Calculated properties

Compound	Space group	Case	Functional	Remark	Result
substitutional boron on an nickel site in a-Ni60Nb40	-	arithmetic mean over sites	r²SCAN	not checked against measurements; a learned potential made the glass; only 2 sites gave a value	E_sub with μ_B and μ_Ni set to the bulk elements -0.21 eV
bare TiN(100)	-	ordered monolayer of the thiol C12H23F3S (R-SH → RS* + ½ H2, R = 12,12,12-trifluorododecyl), 3.2 molecules per nm², 2 per cell	rev-vdW-DF2	this kind of calculation missed its lab check; such tilts were far too large	average tail tilt angle from the surface normal 55 °
CH3CH2CH2CH2(ads) on Rh(100)	-	-	RPBE//rev-vdW-DF2	the same calculation in rev-vdW-DF2 missed its lab check	formation energy ΔE_f with respect to gaseous CH4 and H2 3.39 eV
monoclinic boron carbide	#8	interstitial Cl atom (Cl_i), under the most favourable growth conditions for the dopant, Δμ_Cl = -1.44 eV relative to the elemental phase	r2SCAN with HSE06 band edges	a lower state may be missing; not checked against measurements	E_form at the VBM (q = +1) 6.80 eV; formation energy for E_F in the middle of the band gap 8.70 eV
amorphous indium-gallium oxide (1:5 In:Ga)	-	In atom (bonded to 6 O; 3.66 Å from the defect) at interstitial H (charge -1; as a hydroxyl; nearest metals Ga at 2.4 Å, In at 2.6 Å, Ga at 2.7 Å, Ga at 2.9 Å and Ga at 2.9 Å)	LAK on r2SCAN geometries	such values missed their lab check, which had only other elements; a learned potential made the glass; metals trap two of the electrons, and in HSE06 such forms are almost never as stable as charge +1; the sign means little, as η is near 1	C_Q (e²qQ/h) of ¹¹⁵In -227 MHz
Mo((CH3)3CN)2(N(CH3)2)2 adsorbed on Si-terminated tetragonal MoSi2(112) precovered with 2.4 N(CH3)2 per nm²	-	lateral cell area: 1.65 nm²	rev-vdW-DF2	this method missed its lab check on clean surfaces	binding energy to the surface (negative if bound) -2.18 eV
hafnon (hafnium orthosilicate)	-	oxygen divacancy (VO–VO), charge state -2	r²SCAN	such values missed their lab check	initial-state ΔE_B(O 1s), defective minus perfect crystal, for a single atom 2.3 Å from the defect centre (lower signed value of 2 site types there) -0.86 eV; initial-state ΔE_B(O 1s) w.r.t. perfect crystal (one atom at r = 2.3 Å from defect center, higher-valued of 2 site types at this r) -0.18 eV; initial-state ΔBE(O 1s) vs. defect-free crystal (single atom at r = 2.8 Å from defect center) -0.98 eV; initial-state ΔBE(O 1s) vs. defect-free crystal (single atom at r = 3.0 Å from defect center) -0.86 eV; initial-state ΔE_B(O 1s), defective minus perfect crystal, for a single atom 3.1 Å from the defect centre (lower signed value of 2 site types there) -0.89 eV; initial-state ΔE_B(O 1s) w.r.t. perfect crystal (one atom at r = 3.1 Å from defect center, higher-valued of 2 site types at this r) -0.59 eV
Ir(100) bearing an acac adlayer	-	1.86 nm² cell, acac: acetylacetonate	rev-vdW-DF2	-	Φ(θ = 4.3 nm⁻²) 3.96 eV; adsorbate Bader charge, averaged over the adlayer, at 4.3 adsorbates/nm² -0.58 e
the gas-phase dissociation CoCp(NCMe) → CoCp + MeCN	-	NCMe: acetonitrile	ωB97M-V//ωB97X-D3(BJ)	not checked against measurements; a ground state's spin is unsure	bond dissociation energy (BDE) at 0 K 1.36 eV
GaP (F-43m) with Tl on 3.12% of the Ga sites (7.7×10²⁰ cm⁻³)	-	periodic array of neutral dopants, at the undoped r2SCAN lattice, no spin-orbit coupling	r²SCAN	the same calculation in HSE06 missed its lab check	calculated dopant-induced band-gap change ΔE_g between host-derived band edges -0.035 eV
Al3Sc	Pm-3m	interstitial C next to a vacancy of Al	PBEsol + defect scattering theory	not checked against measurements	residual resistivity per atomic percent in the dilute limit 17.2 μΩ cm per at.%
Si(111):H with a single H on every topmost Si atom	-	C atom (in CH3; bonded to 3 H, and to Si of the surface) of reacted CH2 (turned into CH3 (with H from the slab, on Si)), at a coverage of 0.87/nm²	r2SCAN ΔSCF on r2SCAN+rVV10 geometries	other products may be lower	C 1s BE (vs. E_vac of the adsorbate-free surface, one-point calibration to experiment) 288.75 eV
trigonal tantalum hemicarbide	#164	migration of the O interstitial, 3D migration, highest saddle point, O with 6 Ta neighbours, host C atoms relaxed off-site	r²SCAN	-	net Bader charge of oxygen -1.41 e; V_Bader(O) 9.4 Å3
the gas-phase ligand exchange Mo(C2H5)Cl3 + Zn(C2H5)2 → Mo(C2H5)2Cl2 + Zn(C2H5)Cl	-	-	PW6B95-D3(BJ)//ωB97X-D3(BJ)	not checked against measurements	reaction enthalpy ΔH_r (298 K) -45.4 kJ mol⁻¹
C	Fd-3m	Fe on C's site, charge -1, spin 1/2, about C3v symmetry	HSE	-	spin population summed over all C atoms 0.31 electrons; spin population summed over all Fe atoms 0.69 electrons
zinc-blende ZnSe	#216	In–vacancy defect pair (InZn–VSe), charge -1, atom: Se with 3 Zn at 2.44 to 2.45 Å and 1 In at 2.79 Å, 2.5 Å from the defect	r²SCAN	-	ground-state Bader charge of Se -0.83 e; Δq_Bader(Se) relative to the pristine bulk -0.03 e
Si4O5N2/Si(001)	-	Si dangling bond (backed by three Si, a model of the Pb1 centre) with added CH3 near the interface, depth in Si = 1.1 Å, relative to interface 2	r²SCAN	one site in one model; the site was built around H, so may be tight; a lower structure may be missing; its depth differs with its charge; not checked against measurements	binding energy (positive if bound) relative to a free CH3 radical, charge 0 before and after 1.63 eV; energy released on binding a free CH3 radical, E_F at the VBM of Si 1.63 eV; CH3 binding energy vs. the free radical, positive when bound, E_F at Si mid-gap 1.63 eV; CH3 binding energy vs. the free radical, positive when bound, E_F at the Si CBM 1.63 eV
gaseous NbMe5	-	name: pentamethylniobium	G0W0@ωB97X-D3(BJ)//ωB97X-D3(BJ)	not checked against measurements	binding energy of occupied level 7, counted from the highest, with levels of like energy grouped 14.2 eV; binding energy of occupied level 8, counted from the highest, with levels of like energy grouped 14.7 eV; binding energy of occupied level 9, counted from the highest, with levels of like energy grouped 21.2 eV; binding energy of occupied level 10, counted from the highest, with levels of like energy grouped 21.8 eV
As vacancy in the interfacial region of pseudomorphic Al0.25Ga0.75As on GaAs(001)	-	3.5-Å depth into GaAs relative to interface 1, bonded to 4 Ga atoms	HSE	one site in one model	net spin moment of the cell at charge +2 1 Bohr magnetons; minimum Ga–Ga distance across the vacancy (q = +2) 4.24 angstrom; largest atomic Hirshfeld spin population, on Ga, charge state +2 0.21 Bohr magnetons
Al(CH3CH(CH2)CH3)3 adsorbed on Al-terminated RuAl(100) precovered with 3.7 Cl per nm²	-	lateral cell area: 1.61 nm²	r2SCAN+rVV10//rev-vdW-DF2	the same calculation in rev-vdW-DF2 missed its lab check on clean surfaces	binding energy to the surface (negative if bound) -2.27 eV; coverage-induced change in adsorption energy from the clean surface (positive if weaker) -0.45 eV
bare α-Al2O3(0001)	-	W atom (in F4W; bonded to 4 F, and to 3 O of the surface) of the adsorbed product of the step WF5* → WF4* + F* (earlier: WF6 dissociates at its bond to F), coverage 0.73 per nm²	r2SCAN ΔSCF on r2SCAN+rVV10 geometries	not checked against measurements; the product may have lower forms; less sure for a transition metal in a compound	initial-state component of the W 4f7/2 binding energy shift with respect to W coordinated by 6 F atoms in gaseous WF6 -1.56 eV
reaction CH3* → CH2* + H* on Si-terminated tetragonal WSi2(112) precovered with 4.8 CH3 per nm²	-	lateral cell area: 1.24 nm²	harmonic transition-state theory on RPBE//rev-vdW-DF2	the surface itself rearranges	log10(k_1/s⁻¹), forward step, T = 200 °C 7.3; log10(k_1/s⁻¹), forward step, T = 300 °C 8.2; log10(k_1/s⁻¹), forward step, T = 400 °C 8.9; lg(k_rev/s⁻¹) at 300 °C, site-normalised, unit coverages 6.1
IrSi	Pnma	Cd on Ir's site, rich limits set by the pure elements or spontaneous vacancies, ignoring other compounds	r²SCAN	not checked against measurements	dissolution energy of Cd from bulk Cd (Ir-rich) 1.81 eV; dissolution energy of Cd from bulk Cd (Si-rich) 0.35 eV
diamond-cubic germanium	#227	In–N defect pair (InGe–NGe), at the measured lattice, charge -1, spin 1/2, about C3v symmetry, nucleus: Ge with 4 Ge at 2.45 to 2.48 Å, 4.21 Å from the atom with the most spin, mean of 6 alike	DD-PBE0 on HSE06 geometries	the cell is far too small for this state; sensitive to the k-mesh; rough, as it's sensitive to the k-mesh; the isotropic part lacks core polarization	a_iso(⁷³Ge) -20.3 MHz; ⁷³Ge anisotropic hf coupling A_aniso (A∥ = A_iso + 2A_aniso) -0.52 MHz
HfZrO4	Pc	Ta on Hf's site, polar orthorhombic phase, Hf and Zr in alternate (001) planes, charge -2, spin 1/2, about C1 symmetry, nucleus: Zr with 7 O at 2.04 to 2.25 Å, 3.4 Å from the atom with the most spin	r2SCAN on HSE06 geometries	not checked against measurements; this charge is never the stable one	⁹¹Zr nuclear quadrupole coupling constant (NQCC) 24.4 MHz
cubic nickel monoaluminide	#221	random distribution of Ta on the Al sublattice, starting from ferromagnetic order, with defects on 12% of aluminum positions, or 6.1 out of 100 sites in the crystal	GGA-PBEsol	-	mean absolute value of the on-site magnetic moments m_i 0.00 Bohr magnetons; maximum magnitude of the on-site magnetic moment 0.00 Bohr magnetons
β-Si3N4(10-10) with 4.5 NH2 and 4.5 NH per nm²	-	etch step (*N)2SiF2 + HF(g) → (*N)SiF3 + *NH (HF breaking the Si-N back bond, with a neighbouring group of the surface as the proton's relay; once the site has reacted with 1 HF), 1.32 nm² cell	r2SCAN+rVV10	charges from the smooth valence density	q_Bader summed over the atoms from the gas (adsorbed product state) -0.40 e
orthorhombic phosphorus	#64	A17 type, a < c < b, [010] tensile loading with all other stress components relaxed	optB88-vdW	the same calculation in r2SCAN+rVV10 missed its lab check; in r2SCAN+rVV10 an instability sets in before the peak	tensile σ_ideal (first true-stress peak) 2.18 GPa
Ta at the coincidence interface of Cu(111) with Ta-terminated trigonal Ta2N(0001)	-	Γ = 1/0.72 atoms/nm², 13:9 interface supercell, twisted by 13.9°, Ta2N lattice strained -1.2% and -1.2%	r²SCAN	this method missed its lab check; an idealized interface, with no sites tried inside the Ta2N; the conductor would break within itself first	solute-induced change in the work of separation per solute atom in the Rice-Wang model, solute on the Cu side after fracture (negative = embrittling) 0.46 eV; change in work of separation per unit area (solute on the Cu fracture surface) 0.10 J m-2
wurtzite aluminum nitride	-	Ge–Zn defect pair (GeAl–ZnAl), lowest-energy configuration for each charge state	HSE	not checked against measurements	change in defect formation energy at -1.5% volumetric strain under hydrostatic deformation, charge state 0 85 meV; change in defect formation energy at +1.5% volumetric strain under hydrostatic deformation, charge state 0 -83 meV; E_form(ε_biax = -2%) − E_form(ε_biax = 0), (001) plane, q = 0 128 meV; E_form(ε_biax = +2%) − E_form(ε_biax = 0), (001) plane, q = 0 -134 meV; formation energy at -1% strain under [100] uniaxial stress relative to the unstrained crystal, charge state 0, energetically most favourable orientation 20 meV; formation energy at +1% strain under [100] uniaxial stress relative to the unstrained crystal, charge state 0, energetically most favourable orientation -28 meV
amorphous In-Ga-Zn oxide (In:Ga:Zn = 3:2:1)	-	O atom (bonded to 1 In and 2 Ga; 3.78 Å from the defect) at an O vacancy (charge 0; the missing O was bonded to 1 In, 1 Ga and 1 Zn; nearest metals Zn at 1.6 Å, Ga at 1.6 Å, In at 2.2 Å, Ga at 3.2 Å and Ga at 3.7 Å)	LAK on r2SCAN geometries	such values missed their lab check; a learned potential made the glass	¹⁷O NMR quadrupolar coupling parameter C_Q 4.99 MHz
h-BN	P63/mmc	B on N's site next to Mg on B's site, at the measured lattice, charge +2, spin 1/2, about Cs symmetry, nucleus: B with 3 N at 1.44 to 1.47 Å, 2.66 Å from the atom with the most spin, mean of 2 alike	HSE	in a test radical the isotropic part was over 25% off the all-electron value	¹¹B Fermi contact term A_iso 5.45 MHz; dipolar hyperfine coupling T of ¹¹B (A∥ = a_iso + 2T) 0.92 MHz